DFT results

compound  space group  system  method  remark  result
BaSr2Mg  No. 225  -  rev-vdW-DF2  doubtful  density of states within about 0.2 eV of the Fermi energy 0.898 states/eV per atom; average vF 3.614 10⁵ m/s
SrNiSi  No. 129  +1% (001) biaxial strain  HISS  -  density of states within about 0.2 eV of the Fermi energy 0.566 states/eV per atom; strain energy 0.310 meV atom⁻¹; average in-plane stress (tensile positive) 0.722 GPa
Nb2CSb MAX phase  P63/mmc  -  r2SCAN+SOC  -  density of states within about 0.2 eV of the Fermi energy 0.518 states/eV per atom
Cd2SnPbGe2P2As2  P1  -  DFT-PBEsol  -  density of states within about 0.2 eV of the Fermi energy 0.123 states/eV per atom
NbRu2Mo3  No. 38  -  HISS  -  density of states within about 0.2 eV of the Fermi energy 0.534 states/eV per atom
LaNi2In  No. 166  -  DFT-HSE06  -  density of states within about 0.2 eV of the Fermi energy 0.513 states/eV per atom; average vF 5.442 10⁵ m/s
SrMg2Cu  No. 160  in the SrMg2Pt lattice  WC  -  density of states within about 0.2 eV of the Fermi energy 0.657 states/eV per atom; average vF 5.545 10⁵ m/s
VRuAgZn  No. 216  in the VRuRhZn lattice  DFT-PBEsol  -  density of states within about 0.2 eV of the Fermi energy 1.002 states/eV per atom; average vF 2.844 10⁵ m/s; spin polarisation near the Fermi level 25.74 %; largest single-site spin moment (m_max) 0.768 Bohr magnetons
Sr3ZnGa3Si2  No. 189  -  DFT-PBEsol  -  density of states within about 0.2 eV of the Fermi energy 0.366 states/eV per atom; Voigt–Reuss–Hill shear modulus 29.66 GPa; E_VRH 73.99 GPa; C11 75.86 GPa; C12 32.04 GPa; C13 32.64 GPa
LaZn3  P63/mmc  on the lattice of LaAl3  DFT-HSE06  -  density of states within about 0.2 eV of the Fermi energy 0.682 states/eV per atom
ZrTaVSi6  P2  -  DFT-PBEsol  -  density of states within about 0.2 eV of the Fermi energy 0.269 states/eV per atom; Voigt–Reuss–Hill shear modulus 133.8 GPa; E_VRH 318.5 GPa; polycrystalline Poisson's ratio ν (Hill average) 0.190; longitudinal sound speed in the polycrystalline material 7.435 km/s; polycrystalline shear wave velocity 4.599 km/s
Au3Cu  No. 221  -1% (110) biaxial strain  DFT (LDA)  doubtful: the k-mesh, or the interpolation on it, may be too coarse  density of states within about 0.2 eV of the Fermi energy 0.284 states/eV per atom; average vF 8.473 10⁵ m/s